[r2SCAN+rVV10] CaAl2Si2-type BaCd2As2 (P-3m1), (10-11) surface, ending in Cd over As: specific surface energy = 0.53 J/m2
[r2SCAN+rVV10] Ba₃Sb₂O (Pbam, orthorhombic), Ba and Sb on each other's sites, charge: 0: formation energy of a pair of neighbouring anti-site defects = 4.07 eV
[r2SCAN meta-GGA] N-Nb₂O₅(301̄), top layer O, then NbO₂: half the trace of the surface stress tensor (tensile positive) = 2.0 N/m
[r2SCAN meta-GGA] Ba₄Zr₃TiO₁₂ (I4mm, tetragonal), neutral V_{O}, 2a position, fractional coordinates 0, 0, 0.51, oxygen-rich environment: E_f (unrelaxed) = 6.74 eV